Computed values

At the r2SCAN ΔSCF on r2SCAN+rVV10 geometries level, a surface Hf atom (bonded to 6 O, and to F of the adsorbate; 1.0 Å below the adsorbate-free surface's top heavy atom; one of 3 alike) beside reacted NF3 (split into NO (with O from the slab, with no bond to the surface) and 3 × F (on Hf)) on clean m-HfO2(-111) (coverage 0.76 per nm²) (remark: its lab check passed, but had no case like this; its calibration, in a metal, may not carry over; other products may be lower; less sure for a transition metal in a compound) shows a core-level Hf 4f7/2 binding energy (from the vacuum level of the adsorbate-free surface, calibrated to one measured line) of 21.74 eV.

According to r2SCAN ΔSCF on r2SCAN+rVV10 geometries, a Hf atom (in Cl3Hf; bonded to 3 Cl, and to 3 O of the surface) of the adsorbed product of the step O-H* + HfCl4 → O-HfCl3* + HCl on amorphous Al2O3 surface with OH at an areal density of 7.2 nm⁻² (coverage 0.90 per nm²) (remark: its lab check passed, but had no case like this; one small patch, and a learned potential made the glass; the surface is metastable, as it has a lower form; its calibration, in a metal, may not carry over; the product may have lower forms; less sure for a transition metal in a compound) has a core-level Hf 4f7/2 binding energy (from the vacuum level of the adsorbate-free surface, calibrated to one measured line) of 22.21 eV.

According to PBEsol ΔSCF on r2SCAN+rVV10 geometries, a Hf atom (in Cl3Hf; bonded to 3 Cl, and to 2 O of the surface) of the adsorbed product of the step O-H* + HfCl4 → O-HfCl3* + HCl on hydroxylated bixbyite In2O3(111), with 3.4 bridging OH per nm² (coverage 0.56 per nm²) (remark: its lab check passed, but had no case like this; its calibration, in a metal, may not carry over; the product may have lower forms; less sure for a transition metal in a compound) has a core-level Hf 4f7/2 binding energy (from the vacuum level of the adsorbate-free surface, calibrated to one measured line) of 20.84 eV.

At the r2SCAN ΔSCF on r2SCAN+rVV10 geometries level, a Hf atom (bonded to 4 Cl, and to 2 O of the surface) of intact adsorbed HfCl4 on Mo(110), with half a layer of O in threefold hollows (2×1) (coverage 0.89 per nm²) (remark: its lab check passed, but had no case like this; its calibration, in a metal, may not carry over; at best metastable, as a reacted form is lower; less sure for a transition metal in a compound) shows a core-level Hf 4f7/2 binding energy (from the Fermi level, calibrated to one measured line) of 16.76 eV.